Calculated properties

crystal; space group; case; functional; remark; result
ZrWIr6; P-6m2; -; DFT (LDA); -; D(E) averaged from about 0.2 eV below to about 0.2 eV above E_F 0.433 states/eV per atom
PtCuIn4; I422; -; DFT-PBEsol; doubtful; D(E) averaged from about 0.2 eV below to about 0.2 eV above E_F 0.371 states/eV per atom
tetragonal CSi₅; I4̄m2, No. 119; +2.25% biaxial strain in the (001) plane, other dimensions held; WC; -; D(E) averaged from about 0.2 eV below to about 0.2 eV above E_F 0.042 states/eV per atom
tetragonal AuSr₂; I4/mmm, No. 139; -; hybrid DFT (HSE06); doubtful; D(E) averaged from about 0.2 eV below to about 0.2 eV above E_F 0.714 states/eV per atom
monoclinic LiO₈; Cm, No. 8; +3% shear strain between [010] and [100]; AM05; -; D(E) averaged from about 0.2 eV below to about 0.2 eV above E_F 0.292 states/eV per atom
tetragonal Au₂In₃Sc₂Zn; P4̄m2, No. 115; -; optB86b-vdW; -; D(E) averaged from about 0.2 eV below to about 0.2 eV above E_F 0.435 states/eV per atom
tetragonal AsBi₂Ga₂In; I4̄m2, No. 119; -; hybrid DFT (HSE06); -; D(E) averaged from about 0.2 eV below to about 0.2 eV above E_F 0.022 states/eV per atom
TbSF; P4/nmm; -; WC; -; "D(E) averaged from about 0.2 eV below to about 0.2 eV above E_F 4.731 states/eV per atom; spin polarization P close to the Fermi level -100 %; maximum atom-resolved spin moment 5.894 μ_B"
cubic MgNY₃; Pm3̄m, No. 221; +3% biaxial strain in the (001) plane, other dimensions held; hybrid DFT (HSE06); doubtful: the average over energy may be far from the value at the Fermi level itself, and can even change the other way; D(E) averaged from about 0.2 eV below to about 0.2 eV above E_F 0.573 states/eV per atom
tetragonal Hf₅Pd; P4/mmm, No. 123; -; DFT (LDA); -; D(E) averaged from about 0.2 eV below to about 0.2 eV above E_F 1.037 states/eV per atom
orthorhombic Ag₂GaY₂; Cmmm, No. 65; on the lattice of Y2Cu2Ga; DFT-PBEsol; -; D(E) averaged from about 0.2 eV below to about 0.2 eV above E_F 0.636 states/eV per atom
tetragonal AuPd₂Zr; I4/mmm, No. 139; at 20 GPa; r2SCAN+SOC; -; "D(E) averaged from about 0.2 eV below to about 0.2 eV above E_F 0.292 states/eV per atom; mean Fermi velocity ⟨v_F⟩ 6.312 10⁵ m/s"
ZnAg6Al; P-6m2; on the lattice of MgAg6Al; MS0; -; D(E) averaged from about 0.2 eV below to about 0.2 eV above E_F 0.312 states/eV per atom
TaCr2Mn; F-43m; +2.4% biaxial strain in the (111) plane, other dimensions held; DFT (LDA); -; "D(E) averaged from about 0.2 eV below to about 0.2 eV above E_F 0.759 states/eV per atom; mean Fermi velocity ⟨v_F⟩ 2.267 10⁵ m/s"
tetragonal Cu₄Pt; I4/m, No. 87; -; DFT-PBEsol; -; "D(E) averaged from about 0.2 eV below to about 0.2 eV above E_F 0.336 states/eV per atom; modulus of rigidity (Hill average) 57.33 GPa; isotropic Young's modulus in the Voigt–Reuss–Hill (VRH) scheme 156.3 GPa; second-order elastic constant C11 252.8 GPa; second-order elastic constant C12 149.2 GPa; second-order elastic constant C13 169.7 GPa"
cubic Cu₄PtTi; F4̄3m, No. 216; +1.5% shear strain between [110] and [001]; DFT-PBEsol; -; "D(E) averaged from about 0.2 eV below to about 0.2 eV above E_F 0.412 states/eV per atom; strain-induced change in total energy 0.615 meV atom⁻¹; shear stress 1.097 GPa"
NaGaSi; P4/nmm; -; DFT-PBEsol; doubtful; D(E) averaged from about 0.2 eV below to about 0.2 eV above E_F 0.128 states/eV per atom
orthorhombic C₂HfNb₂; Immm, No. 71; -; MS1; -; D(E) averaged from about 0.2 eV below to about 0.2 eV above E_F 0.288 states/eV per atom
AlB3As4; R3m; at 10 GPa; GFN1-xTB (tight binding); -; D(E) averaged from about 0.2 eV below to about 0.2 eV above E_F 0.081 states/eV per atom
SrLa; P-3m1; -; WC; -; D(E) averaged from about 0.2 eV below to about 0.2 eV above E_F 1.501 states/eV per atom
tetragonal BaFNiP; P4/nmm, No. 129; -0.8% biaxial strain in the (001) plane; hybrid DFT (HSE06); -; D(E) averaged from about 0.2 eV below to about 0.2 eV above E_F 0.283 states/eV per atom
BaSrMg4; F-43m; -; DFT (r2SCAN); -; "D(E) averaged from about 0.2 eV below to about 0.2 eV above E_F 0.855 states/eV per atom; Drude plasma energy ħω_p averaged over directions 3.837 eV; ⟨ρλ⟩ (orientational average) 16.18 10⁻¹⁶ Ω m²"
monoclinic GePtV; P2₁/m, No. 11; +4.5% biaxial strain in the (100) plane; rMS-RPBEl; -; D(E) averaged from about 0.2 eV below to about 0.2 eV above E_F 0.599 states/eV per atom
AsP; P-3m1; at 2 GPa; LDA (VWN); -; "D(E) averaged from about 0.2 eV below to about 0.2 eV above E_F 0.174 states/eV per atom; mean Fermi velocity ⟨v_F⟩ 7.889 10⁵ m/s"